Calculated properties

[PBE0@PBE] LiGaS2 (Pna21), (100) surface, 6.5 Å film: calculated minimum direct energy gap = 4.335 eV; vs lab value: bulk LiGaS2 (Pna21): band gap = 4.15 eV
[vdW-DF2] TiNiSi₂(100) (No. 31), film 3.8 angstroms in thickness: density of electronic states g(E) within roughly 0.2 eV on either side of the Fermi level = 0.613 states/eV per atom
[GGA-PBEsol] GeSi₂O₆ (No. 5), gallium-on-silicon substitution (Ga_{Si}), 1-in-8 replacement: total magnetization of the cell = 1 μ_B, largest on-site spin moment = 0.144 μ_B
[r²SCAN] CdI2-type RhTe₂(112̄0), film 9.8 angstroms in thickness: work function Φ = 5.07 eV
[DFT-LDA] PdPt₃(111) (No. 221), film 9.1 angstroms in thickness: work function Φ = 5.97 eV
[Stillinger-Weber (force field)] Zn4S3Te (Amm2): atomic volume = 22.2 Å3/atom
[GGA-PBEsol] GaAl₅N₆ (No. 156): unit-cell parameter a = 3.126 angstrom, lattice constant c = 15.08 angstrom
[MACE-MPA-0+D3(BJ) (machine-learned potential)] Ga₄TeSe₃ (No. 8): lowest zone-centre optic mode frequency (negative when imaginary) = 20.88 1/cm
[GGA-PBE] TaNbP2 (Imm2): unit-cell parameter a = 3.333 angstrom, unit-cell edge length b = 3.347 angstrom, lattice constant c = 11.42 angstrom
[GGA-PBE] InGaPSb(112̄0) (No. 156), film 8.5 angstroms in thickness: E_vac − E_CBM = 3.92 eV
[GGA-PBE] CoNiGeSi (Pmn21), (010) surface, 5.3 Å film (remark: doubtful: it includes the strain energy of another functional's geometry): surface formation energy = 2.01 J m-2
[GGA-PBEsol] PtSnS (P213): unit-cell parameter a = 6.111 angstrom, calculated density = 10.07 g/cm3, average nearest-neighbor distance = 2.494 angstrom, shortest interatomic distance d_min = 2.469 angstrom; vs lab value: PtSnS (orthorhombic): density = 10.06 g/cm³ (X-ray density)